Ag$_{20}$Bi$_3$RhF$_{32}$ (I$\bar{4}$2m) by r2SCAN meta-GGA (remark: the magnetic order is undecided) → total magnetic moment per atom 0.07 Bohr magnetons per atom
PbNbF6 (R-3m) by r2SCAN meta-GGA → crystallographic density D$_x$ 3.95 g/cc, cohesive energy of the solid 4.79 eV per atom